Task: estimate the r2SCAN on r2SCAN+rVV10 geometries result for a Si atom (in Cl2H3N2Si; bonded to N and 2 Cl, and to N of the surface) of the adsorbed product of the step N-SiCl3* + N2H4 → N-SiCl2(NHNH2)* + HCl (earlier: SiCl4 binds at N-H and loses Cl as HCl) on β-Si3N4(0001) with 6.0 NH2 and 6.0 NH per nm² (coverage 0.67 per nm²) (remark: the product may have lower forms).
Answer: ground-state Bader charge of Si 3.00 e, QTAIM charge of Si in the presence of the core hole, including the hole's charge 2.74 e and Bader electron gain ΔN of the adsorbate in response to core ionization (overestimates the transferred charge) 0.36

Q: What does r2SCAN on r2SCAN+rVV10 geometries give for a Si atom (bonded to N and 3 C) of intact adsorbed SiMe3(NMe2) on bare hexagonal La2O3(0001) surface (surface coverage 0.83 nm⁻²) (remark: a little less sure, as it converged slowly)?
A: The QTAIM charge of Si in the presence of the core hole, including the hole's charge is 2.07 e and the Bader electron gain ΔN of the adsorbate in response to core ionization (overestimates the transferred charge) is 0.09.